copper chromium selenophosphate (CuCrP2Se6) (space group P21/c, No. 14) by r²SCAN+rVV10 => average volume per atom 23 Å³ per atom
CuSF (space group P-1, No. 2) by r²SCAN => average volume per atom 14 Å³ per atom
Sr2CaMoO6 (space group P21/c, No. 14) by derived from HSE06, and from the study of self-trapping (r²SCAN, with the carrier's self-interaction removed), with any spin-orbit correction => calculated bandgap with any SOC correction, minus the depth of the electron polaron level 2.55 eV
NaCuSe (space group P4/nmm, No. 129) by r²SCAN+rVV10 => formation enthalpy -0.7 eV atom⁻¹
alpha″-Fe8N(103) slab by r²SCAN => E_surf 2.4 J/m2
BaSiP2 (space group I-42d, No. 122) by the study of doping limits (r²SCAN, against HSE06's band edges) => p-type pinning energy relative to the VBM -0.42 eV, n-type doping limit below the conduction band minimum 0.08 eV
La3Y2Mg3 (space group Immm) by r²SCAN => average volume per atom 32 Å³ per atom
Ga7AlO12 (space group P-1, No. 2), F_i center by r²SCAN, against HSE06's band edges => donor ionisation energy (E_C − E_D) 2.58 eV, acceptor transition level relative to the valence band maximum 1.80 eV, depth of the deepest CTL from the closest band edge 1.80 eV